First-principles data

monoclinic LiCuSi2B12 (Pc) by r²SCAN → energy above competing phases 27 meV/atom